Formula & Space group & Method & Remark & Result \\
\hline
orthorhombic hafnium oxysulfate & No. 62 & DFT (r2SCAN) & has imaginary modes & ε∞ 2.76; refraction index 1.66; Δn 0.070; sub-gap reflectivity R 0.062; optical polarizability 9.78 Å³ per formula unit; largest ωLO among the polar modes 1284 1/cm \\
orthorhombic Gd2ZrO5 & No. 63 & r2SCAN and HSE06 & - & ε∞ 3.54; ionic permittivity 9.37; refraction index 1.88; Δn 0.046; sub-gap reflectivity R 0.094; optical polarizability 14.2 Å³ per formula unit \\